Computed values

With EAM (force field), we obtain for Ni7PtCu (Fmm2, #42) a volume per atom of 11.1 A^3/atom.